Simulation summary

Calculations on the reaction [C6H6N]* + HfCl4 → Cl* + [C6H6N]HfCl3 at a full inhibitor layer of aniline (bound by aniline + OH* → C6H6N* + H2O; 4.2 per nm²), less one molecule per cell, on a-HfO2 with an OH site density of 6.7 sites/nm² (1.19 nm² periodic slab model) with r2SCAN+rVV10 (remark: not checked against measurements; one patch of a glass that a learned potential made) yield a reaction energy between isolated reactants and isolated products of 0.19 eV.

Calculations on a Ga atom (bonded to 4 O at 1.84 to 1.88 Å) in low-density amorphous structure of InGaZnO4 at 5.53 grams per cubic centimetre (undefected host, quenched structure no. 3) with r2SCAN with semicore states (remark: such values missed their lab check; a learned potential made the glass) yield a ⁷¹Ga quadrupole coupling constant (C_Q) of 13.2 MHz.

Calculations on the aqueous cleavage of the Si-Si bond of Si(SiH3)2(OH)-SiH3 (a cluster model of silicon) by two HF (3 further explicit waters, etchant at 1 mol/L, its parts already together, associative path) with r2SCAN-D4/SMD//B3LYP-D4 (remark: this method missed its lab check) yield a ΔG‡ at 25 °C (maximum rise in G from the reactants or any prior minimum) of 104.6 kJ/mol and a log10 of the pseudo-first-order Eyring rate constant per bond in s⁻¹ at 25 °C and 1 mol/L preassociated etchant of -5.5.

With RPBE, we obtain for V_Al-V_Lu divacancy in Al3Lu intermetallic (Pm-3m) (remark: the same calculation in r2SCAN missed its lab check on diffusion in compounds; a lower path may exist) a diffusion energy barrier of 1.65 eV and an activation energy for diffusion (formation + migration), stoichiometric crystal at 300 °C of 3.86 eV.

Calculations on HfCl4 adsorbed on a full inhibitor layer of tris(dimethylamino)(methyl)silane (bound by SiMe(NMe2)3 + H* → SiC5H15N2* + C2H7N; 1.4 per nm²) on a-SiO2 with an OH site density of 4.1 sites/nm² (surface cell area 1.45 nm², p = 10 Pa) with transition-state theory on ωB97M-V//r2SCAN+rVV10 (remark: not checked against measurements; one patch of a glass that a learned potential made; the slab has a lower form; with estimated vibrations) yield a log10 θeq of the intact molecule at 250 °C, neglecting reactions of -4.4.

With r²SCAN, we obtain for an indium–gold defect pair (In_Si–Au_Si) in diamond cubic elemental silicon (μ_tot(q = 0) = 2 μB, μ_tot(q = -1) = 1 μB) (remark: the spin is unsure; a lower electronic state was found; from an extrapolated curve; such barriers missed their lab check, and real ones can be far lower) a classical barrier for electron capture at charge state 0 (configuration-coordinate diagram) of 0.31 eV.

With GGA-PBEsol, we obtain for indium-doped wurtzite AlN (8.33% of cation sites) with dopants filling consecutive basal planes in turn (σ = 0, Al44In4N48 supercell) (remark: the same calculation in r2SCAN+rVV10 missed its lab check) an ε∞,⊥ of 4.76 and an electronic dielectric constant along [0001] of 5.01.

With ωB97M-V/SMD//B3LYP-D4, we obtain for the reaction of the F⁻ anion with Ge(OGeH3)(OH)2–OGeH3 (model compound for GeO2) that cleaves the Ge–O linkage in water (associative pathway, 3 additional explicit waters, etchant concentration 1 mol/L) (remark: this method missed its lab check) a complexation free energy at 25 °C (reactant complex minus separated reactants) of 20.8 kJ/mol, a G_rel of the 1st TS (forming Ge–F bond, 25 °C, zero at separated reactants) of 27.4 kJ/mol, a ΔG(separated reactants → intermediate adduct) at 25 °C of 14.1 kJ/mol, a relative Gibbs energy of TS2 at 25 °C (Ge-O cleavage and 2 H transfers, separated reactants set to zero) of 71.3 kJ/mol and a ΔG(separated reactants → product complex) at 25 °C of 19.9 kJ/mol.

With r2SCAN-D4//ωB97X-D3(BJ), we obtain for the gas-phase dissociative ionization e⁻ + YCp → Y⁺ + Cp + 2 e⁻ (remark: not checked against measurements; a ground state's spin is unsure) a 0 K thermochemical threshold energy of 9.85 eV.

Calculations on the CH2CHCCH adsorbate on the Al/Ir-terminated IrAl(110) facet with rev-vdW-DF2 yield an adsorption-induced change in zero-point energy of 0.06 eV, a Bader charge on the adsorbate (net) of -1.03 e, an adsorption-induced work function shift Δφ for a surface area of 1.02 nm² per adsorbate of -0.65 eV and a top harmonic vibrational frequency of the adsorbed species of 3038 cm^-1.

Calculations on the gas-phase dissociative ionization e⁻ + HfF4(OMe2) → HfF4 + Me2O⁺ + 2 e⁻ with ωB97M-V//ωB97X-D3(BJ) (remark: not checked against measurements) yield a 0 K thermochemical threshold energy of 10.66 eV.

With r2SCAN+rVV10//rev-vdW-DF2, we obtain for PtF5 adsorbed on Si-terminated PtSi(011) (axes b < a < c) (remark: the same calculation in rev-vdW-DF2 missed its lab check on binding energies; some starts fell apart, so it may be short-lived) a harmonic ΔG_ads at 200 °C, 10 Pa of -5.73 eV, a harmonic ΔG_ads at 300 °C, 10 Pa of -5.46 eV and a harmonic ΔG_ads at 400 °C, 10 Pa of -5.20 eV.

Calculations on an O dangling bond on a single Si near the SiO2/Si(001) interface (model 2) (3.4 Å into the amorphous SiO2 from interface 2, total charge 0, reaction: O-H → bare O + H in a nearby bond) with HSE06 + transition-state theory with a kT/h prefactor (remark: one path at one site in one model; an end point may not be fully relaxed; not checked against measurements) yield a common logarithm of the forward rate coefficient in s⁻¹, with zero-point correction, at 125 °C of -32.2 and a common logarithm of the forward rate coefficient in s⁻¹, with zero-point correction, at 400 °C of -13.6.

With PBEsol on rescaled r2SCAN geometries, we obtain for cleavage along a (111) plane doped with Au at Cu sites in Cu (copper) (Fm-3m) (4.52 Au atoms/nm² (1 per 4 primitive surface cells), charge-neutral supercell, cleaved between atomic layers 2.06 Å apart) (remark: the same calculation in r2SCAN missed its lab check) a change in relaxed cleavage energy per gold atom (energy of segregation from the crystal to the cleaved surface, negative means embrittlement) of -0.55 eV and a relative shift of the relaxed separation work from the pure-crystal value of -12.2 %.

Calculations on wurtzite AlN with Zn on 16.7% of the cation sites and Si on 16.7% of the cation sites (stress-free, one quasi-random Al32Zn8Si8N48 cell) with r²SCAN (remark: the same calculation in r2SCAN+rVV10 missed its lab check) yield an ε∞,⊥ of 4.45 and an electronic dielectric constant along [0001] of 4.64.

Calculations on an O atom (bonded to 1 In and 3 Zn; 3.04 Å from the defect) at interstitial H (charge -1; as a hydroxyl; nearest metals Zn at 2.4 Å, Zn at 2.5 Å, Zn at 2.5 Å, Ga at 2.7 Å and In at 2.8 Å) in amorphous In-Ga-Zn oxide (In:Ga:Zn = 5:1:6) with r²SCAN (remark: not checked against measurements; a learned potential made the glass; it may ionize in a larger cell; metals trap two of the electrons, and in HSE06 such forms are almost never as stable as charge +1; includes a lasting rearrangement of the glass; without the cell's charged background, about 0.2 eV higher per unit of positive charge; with the core hole its sign may differ) yield an O 1s binding energy shift without final-state effects, relative to the O average in the defect-free film of -0.04 eV and an O 1s binding energy shift without final-state effects, relative to the same atom in the absence of the defect of -0.47 eV.